(110) Ir2ZnGa surface (P4/mmm), 6.4 Å slab / HISS (remark: doubtful: it includes the strain energy of another functional's geometry) / E_surf 2.21 J/m^2
(100) Pb3SSeTe surface (C2/m), 13.0 Å slab / DFT-HSE06 / E_surf 0.22 J/m^2
V5Mo7 (C2/m), (100) surface, 19.4 Å film / AM05 (remark: doubtful: it includes the strain energy of another functional's geometry) / E_surf 3.24 J/m^2
(110) NiCuTe surface (F-43m), 4.1 Å slab / DFT-HSE06 (remark: doubtful: it includes the strain energy of another functional's geometry) / E_surf 0.83 J/m^2
(11-20) ordered Mg0.4Zn0.6S0.2Se0.8 surface (R3m), 4.0 Å slab / HISS (remark: doubtful: it includes the strain energy of another functional's geometry) / E_surf 0.35 J/m^2
(100) stannite Cu2CdGeS4 surface, 5.5 Å slab / DFT-r2SCAN / E_surf 0.81 J/m^2
(100) BaIr2BAs surface (I4mm), 11.9 Å slab / r2SCAN+SOC (remark: doubtful: it includes the strain energy of another functional's geometry) / E_surf 1.23 J/m^2
(110) PtAu3 surface (P4/mmm), 8.1 Å slab / EAM (force field) / E_surf 0.69 J/m^2
Ag3Cu (P4/mmm), (110) surface, 4.0 Å film / HSE03 (remark: doubtful: it includes the strain energy of another functional's geometry) / E_surf 0.93 J/m^2
(10-10) SrLa2Cu6 surface (P6/mmm), 19.1 Å slab / PET-OMAD-S (machine-learned potential) / E_surf 1.01 J/m^2
(110) B2 ScZn surface (Pm-3m), 11.7 Å slab / DFT-HSE06 (remark: doubtful: it includes the strain energy of another functional's geometry) / E_surf 1.46 J/m^2
Mg4PtPdGe2 (P-6m2), (11-20) surface, 10.9 Å film / r2SCAN+SOC (remark: doubtful: it includes the strain energy of another functional's geometry) / E_surf 0.94 J/m^2
(10-10) Zr3Pt2AuAl3 surface (P-62m), 5.9 Å slab / r2SCAN+SOC / E_surf 2.13 J/m^2
(110) Co4Ni3 surface (Immm), 8.0 Å slab / PET-OMat-S (machine-learned potential) / E_surf 2.05 J/m^2
(11-20) AuAg surface (P-6m2), 7.1 Å slab / DFT-r2SCAN / E_surf 1.07 J/m^2
Mg3BN3 (P63/m), (0001) surface, 6.7 Å film / PBEsol+D3(BJ) (remark: doubtful: it includes the strain energy of another functional's geometry) / E_surf 1.32 J/m^2
(001) filled beta-Mn-type Mo3Pd2N surface, 6.8 Å slab / DFT-PBEsol / E_surf 2.97 J/m^2
(100) Cs3AuGe4 surface (Pmmn), 7.1 Å slab / DFT-HSE06 / E_surf 0.22 J/m^2
FeSeS (P213), (001) surface, 11.0 Å film / r2SCAN+rVV10 / E_surf 1.30 J/m^2
(110) Sc3Zr surface (P4/mmm), 4.5 Å slab / HSEsol (remark: doubtful: it includes the strain energy of another functional's geometry) / E_surf 1.20 J/m^2
(100) LaNbMnGe2 surface (I-4m2), 4.0 Å slab / rev-vdW-DF2 (remark: doubtful: it includes the strain energy of another functional's geometry) / E_surf 1.72 J/m^2
ScZnIn (P-62m), (10-10) surface, 6.6 Å film / r2SCAN+SOC (remark: doubtful: it includes the strain energy of another functional's geometry) / E_surf 1.26 J/m^2
(100) Ni2CuIn surface (I-4m2), 7.5 Å slab / DFT-PBEsol / E_surf 1.76 J/m^2
(101) Sr4Zn surface (I4/m), 11.2 Å slab / PET-MAD-S 1.6 (machine-learned potential) / E_surf 0.52 J/m^2
(11-20) La2LuScO6 surface (P-6m2), 5.6 Å slab / SevenNet-0 (machine-learned potential) / E_surf 0.95 J/m^2
(0001) Fr2RbSb surface (P63/mmc), 12.0 Å slab / DFT-HSE06 / E_surf 0.10 J/m^2
(100) Ni5Ga2Si surface (I4/mmm), 3.6 Å slab / r2SCAN+rVV10 (remark: doubtful: it includes the strain energy of another functional's geometry) / E_surf 2.03 J/m^2
(100) CoNiGe surface (Pmc21), 9.4 Å slab / DFT-PBEsol / E_surf 2.09 J/m^2
(100) AgIn2AsSe2 surface (I-4m2), 8.5 Å slab / DFT-r2SCAN / E_surf 0.45 J/m^2
(001) TiMoSi4 surface (C2/m), 21.2 Å slab / DFT-HSE06 (remark: doubtful: it includes the strain energy of another functional's geometry) / E_surf 1.38 J/m^2
AgCdAlTe3 (Cm), (010) surface, 11.1 Å film / vdW-DF2 (remark: doubtful: it includes the strain energy of another functional's geometry) / E_surf 0.25 J/m^2
HfTa4Si3 (I4/mcm), (101) surface, 11.3 Å film / DFT-r2SCAN / E_surf 2.07 J/m^2